DFT results

* isolated system of one neutral bromine atom and one neutral rhenium atom, lowest-energy state found, zero impact parameter, as a function of c.m. collision energy: scalar-relativistic ωB97M-V (remark: not checked against measurements) apsis of the collision at 300 eV 0.924 Å, apsis of the collision at 1000 eV 0.682 Å, apsis of the collision at 3000 eV 0.505 Å
* Si (Fd-3m), interstitial C at the Lomer edge dislocation, Burgers vector 1/2⟨110⟩, line along ⟨110⟩, glide plane (001), core structure: 5/7 ring, one defect per 15.4 Å of line: r2SCAN (remark: not checked against measurements; the crystal between the cell's cores is strongly sheared) bulk defect level (+1/0) above E_v 0.12 eV, bulk defect level (0/-1) above E_v 0.69 eV
* bare Ru(0001) surface, F atom (bonded to C; F-C 1.35 Å; one of 2 alike) of intact adsorbed hexafluorobutadiene, θ = 0.99 nm⁻²: PBEsol ΔSCF on r2SCAN+rVV10 geometries (remark: its lab check passed, but had no case like this) F 1s BE (vs. E_F, one-point calibration to experiment) 685.99 eV
* a free-standing (110) film of 4 cation layers cut from rutile (P42/mnm) GeO2, 2×1 cell, with 1 H2O taken up on each face per 36 Å² cell: one-shot HSE06 on r2SCAN+rVV10 orbitals and geometries (remark: this method missed its lab check; sensitive to the arrangement of H; the k-mesh can miss a band edge) depth of the bulk valence band maximum below the average of the two surface vacuum levels 8.27 eV
* bixbyite Y2O3, Zn incorporated on the Y sublattice, global-minimum configuration found for each charge state: DD-r2SCAN (remark: not checked against measurements) lowest eigenvalue of the elastic dipole tensor in charge state -1, with the Fermi level at the VBM (positive for lattice expansion) -7.0 eV, middle eigenvalue of the elastic dipole tensor, charge state -1, E_F at the valence band maximum (positive for lattice expansion) -7.0 eV, largest eigenvalue of the defect force-dipole tensor at charge -1, with the Fermi level at the valence band edge (positive when the defect expands the lattice) -2.8 eV
* the gas-phase dissociation InBr3(py) → InBr3 + pyridine, py: pyridine: ωB97M-V//ωB97X-D3(BJ) (remark: not checked against measurements) bond dissociation energy at 0 K 1.33 eV
* wz-GaN with a cation-site Y concentration of 8.33%, (0001) layer biaxially strained by +3%, one quasi-random Ga44Y4N48 structure, one polar domain: r2SCAN (remark: the same calculation in r2SCAN+rVV10 missed its lab check) out-of-plane d33,f of a substrate-clamped film 5.12 pm/V
* pseudomorphic V overlayer on Ir(111), 3 monolayers: r2SCAN+rVV10 workfunction 4.45 eV, d_min(first layer–Ir_sub) 2.60 Å, Bader charge per atom in the first layer 0.48 e, surface-layer spin moment per atom, magnitude, from Hirshfeld analysis 1.29 μ_B, surface d-band center vs. E_F, top layer 0.71 eV
* bare Al(111) surface, O atom (bonded to H and C, and to Al of the surface; donating an H bond to O) of intact adsorbed acetylacetone (enol), θ = 0.91 nm⁻²: PBEsol ΔSCF on r2SCAN+rVV10 geometries (remark: not checked against measurements) core-level O 1s binding-energy shift (relative to O bonded to H and C in gaseous Hacac, after adding the adsorbate-free surface's work function) -1.57 eV
* one hydrogen atom introduced into the amorphous Cu50Zr50 structure, saddle point that sets the percolation threshold energy in one cell, nearby Zr at 1.95, 1.97 and 2.00 Å, not ZPE-corrected: PBEsol on rescaled r2SCAN geometries (remark: the same calculation in r2SCAN missed its lab check on diffusion barriers; for H in metallic glasses such barriers are mostly above the measured ones; a learned potential made the glass) E_a,perm (per atom, vs. H2 gas) -0.53 eV, diffusion activation energy E_D 0.45 eV
* Nb3Au2 (No. 139), geometry optimized at the r²SCAN level: r2SCAN + Boltzmann transport with a constant mean free path (remark: this method missed its lab check) Hall carrier concentration n_H at 295 K (from the magnitude of the mean R_H) 4.54 ×10²² cm⁻³, Hall mobility μ_H at 295 K per nanometer of mean free path 1.13 cm²/(V s)
* rutile SnO2 (P42/mnm), Ga on Sn's site, charge +1, spin 1, about C2v symmetry, nucleus: Sn with 6 O at 2.05 to 2.09 Å, 3.57 Å from the atom with the most spin, mean of 4 alike: HSE06 site spin magnetisation (Voronoi-cell integration) -0.001 electrons
* AlN, Ta incorporated on the Al sublattice, neutral charge state, spin moment 2 μ_B, defect density 1×10²⁰ cm⁻³: PBEsol (partly with r2SCAN force constants) + T-matrix and Boltzmann transport (remark: the same calculation in r2SCAN missed its lab check; leaves out scattering by the defect's spin or reorientation) average rate of phonon scattering by defects at 2 THz 13 ns⁻¹, average rate of phonon scattering by defects at 3 THz 460 ns⁻¹, average rate of phonon scattering by defects at 4 THz 270 ns⁻¹, average rate of phonon scattering by defects at 6 THz 130 ns⁻¹, average rate of phonon scattering by defects at 8 THz 110 ns⁻¹, average rate of phonon scattering by defects at 12 THz 99 ns⁻¹
* amorphous oxide with a metal composition of In:Ga:Zn = 4:2:3, Ga atom (bonded to 4 O; to 5 O without the defect; 2.50 Å from the defect) at an O vacancy (charge +2; the missing O was bonded to 2 In, 1 Ga and 1 Zn; nearest metals Zn at 2.0 Å, In at 2.3 Å, In at 2.4 Å, Ga at 2.5 Å and Ga at 2.7 Å): HSE06 on r2SCAN geometries (remark: such values missed their lab check; a learned potential made the glass) ⁷¹Ga NMR quadrupolar coupling parameter C_Q 36.5 MHz
* amorphous oxide with a metal composition of In:Ga:Zn = 1:1:4, O atom (neighbours Ga at 1.83 Å (which has 3 O), Zn at 1.99 Å (5 O), Zn at 2.07 Å (4 O), Zn at 2.14 Å (5 O); 2.78 Å from the defect) at interstitial H (charge -1; as H on metal; nearest metals Ga at 1.6 Å, Zn at 2.6 Å, Zn at 2.9 Å, Zn at 3.0 Å and Zn at 3.0 Å): HSE06 on r2SCAN geometries (remark: such values missed their lab check; a learned potential made the glass; usually not the lowest form at this charge) ¹⁷O quadrupole coupling constant (C_Q) -3.89 MHz, η_Q 0.62
* wurtzite-type GaN with magnesium substituted on 12.5% and silicon on 12.5% of the cation sites, zero external stress, random alloy modelled by one Ga36Mg6Si6N48 SQS, no domain walls: r2SCAN (remark: the same calculation in r2SCAN+rVV10 missed its lab check) d33 3.0 pm/V, d31 -1.5 pm/V, d15 -3.0 pm/V, effective thin-film piezoelectric constant d33,f, clamped in plane, along c 2.23 pm/V
* TiAl3 (No. 139), Sn incorporated on the Al sublattice, energetically preferred inequivalent site, rich-limit μ set by the bulk elements or by vacancies forming spontaneously, secondary compounds excluded: r2SCAN (remark: not checked against measurements) Sn impurity formation energy in the Ti-rich limit, referenced to bulk Sn -0.21 eV, Sn impurity formation energy in the Al-rich limit, referenced to bulk Sn 0.37 eV
* gaseous NiO(OH)⁻, triplet, anion of: hydroxooxonickel: ωB97X-D3(BJ) shortest Ni–O bond length (central atom to ligand) 1.644 Å, longest Ni–O distance from the central atom to a ligand 1.827 Å, angle subtended at Ni by two O atoms 180 deg
* interstitially incorporated Zn in amorphous Ta50Si20N30, atom relaxed after insertion at the largest voids, unweighted mean over sites: r2SCAN (remark: this method missed its lab check; a learned potential made the glass; some hops don't start from their lowest state; some hops end in hardly any well; single hops understate the barrier to diffusion) migration barrier of the lowest-energy single hop, relative to its starting site 1.14 eV, solution energy at the easiest hop's saddle against bulk Zn 1.98 eV
* reaction AlH2Br(g) + e⁻ → AlHBr(g) + H⁻(g): ωB97M-V//ωB97X-D3(BJ) (remark: not checked against measurements) thermodynamic threshold energy at 0 K 2.81 eV
* calcium-doped Hf0.5Zr0.5O2 in the polar Pca2_1 phase, Ca on 3.12% of cation sites with compensating V_O on 1.56% of O sites, (111) film, +2% biaxial strain, Zr16Hf15CaO63 SQS cell, single domain, axis 1 = long axis, axis 3 ∥ P (fluorite reference): r2SCAN+rVV10 (remark: not checked against measurements) elastic stiffness C44 78 GPa, elastic stiffness C55 66 GPa, elastic stiffness C66 101 GPa
* gas-phase dissociative ionization e⁻ + HMe-amd → CH3NC(CH3)NH + CH3⁺ + 2 e⁻, parent molecule: N,N'-dimethylacetamidine: PBE0-D3(BJ)//ωB97X-D3(BJ) thermodynamic threshold energy at 0 K 13.27 eV
* cyclo[CH(SiCl)CHCHCHCH]* on Si-terminated TaSi2(10-12): optB88-vdW//rev-vdW-DF2 (remark: the same calculation in rev-vdW-DF2 missed its lab check) energy of formation from HCl(g), SiH4(g), CH4(g) and H2(g) 3.77 eV
* monoclinic HfO2 (P21/c), interstitial Cu, in its lowest form at each charge: HSE06 (remark: the supercell may bias an open shell's anisotropy; not checked against measurements) ∂E^f/∂ε_biax, (001) plane, tensile ε > 0, q = +2, E_F = VBM -112 meV/%, dE_f/dε (uniaxial stress ∥ [100], tensile ε > 0, q = +2, E_F = E_VBM) -31 meV/%